Task: estimate the DFT-r2SCAN result for Ti8ON4 in P-4m2.
Answer: density 5.05 g cm⁻³, formation energy ΔEcp relative to the most competing phases 53 meV atom⁻¹, atomisation energy per atom 6.26 eV/atom and density of states at the Fermi energy 0.60 per eV per atom

Task: estimate the DFT-r2SCAN result for HgAlSbTe in Pmm2.
Answer: density 6.14 g cm⁻³, formation energy ΔEcp relative to the most competing phases 55 meV atom⁻¹ and atomisation energy per atom 2.43 eV/atom

Q: What does r2SCAN+rVV10 give for CaMg2Se3 in P-3m1?
A: The density is 4.09 g cm⁻³, the formation energy ΔEcp relative to the most competing phases is 20 meV atom⁻¹ and the atomisation energy per atom is 4.07 eV/atom.

Q: What does r2SCAN+rVV10 give for HgPtTe in F-43m?
A: The density is 12.59 g cm⁻³, the formation energy ΔEcp relative to the most competing phases is 264 meV atom⁻¹, the atomisation energy per atom is 3.16 eV/atom and the density of states at the Fermi energy is 0.39 per eV per atom.

Task: estimate the r2SCAN+rVV10 result for Ba9Cd4Sb8Te in Pbam.
Answer: density 5.64 g cm⁻³, formation energy ΔEcp relative to the most competing phases 29 meV atom⁻¹ and atomisation energy per atom 3.42 eV/atom

Task: estimate the DFT-r2SCAN result for ordered Ga0.5Al0.5F3 in R32.
Answer: density 3.94 g cm⁻³, formation energy ΔEcp relative to the most competing phases 4 meV atom⁻¹ and atomisation energy per atom 4.85 eV/atom

Task: estimate the r2SCAN+rVV10 result for cinnabar mercury telluride.
Answer: density 8.84 g cm⁻³, formation energy ΔEcp relative to the most competing phases 9 meV atom⁻¹ and atomisation energy per atom 1.78 eV/atom
As measured, HgTe (F-43m) has a cohesive energy of 1.65 eV per atom. As measured, HgTe (cubic, F-43m) has a density of 8120 kg/m³.

Task: estimate the DFT-r2SCAN result for BeSnP2 in P-4m2.
Answer: density 3.93 g cm⁻³, formation energy ΔEcp relative to the most competing phases 18 meV atom⁻¹ and atomisation energy per atom 3.74 eV/atom

Q: What does r2SCAN+rVV10 give for BeInAlSiAs4 in I-4?
A: The density is 4.57 g cm⁻³, the formation energy ΔEcp relative to the most competing phases is 29 meV atom⁻¹ and the atomisation energy per atom is 3.78 eV/atom.

Task: estimate the DFT-r2SCAN result for Fe4AlGe in C2/m.
Answer: density 7.20 g cm⁻³, formation energy ΔEcp relative to the most competing phases 39 meV atom⁻¹, atomisation energy per atom 4.46 eV/atom and density of states at the Fermi energy 0.42 per eV per atom

Task: estimate the DFT-r2SCAN result for Ba2Si3Te2O12 in Fdd2.
Answer: density 4.76 g cm⁻³, formation energy ΔEcp relative to the most competing phases 89 meV atom⁻¹ and atomisation energy per atom 5.44 eV/atom

Q: What does DFT-r2SCAN give for η-Ta2N3 in Pnma?
A: The density is 13.49 g cm⁻³, the formation energy ΔEcp relative to the most competing phases is 55 meV atom⁻¹, the atomisation energy per atom is 7.29 eV/atom and the density of states at the Fermi energy is 0.26 per eV per atom.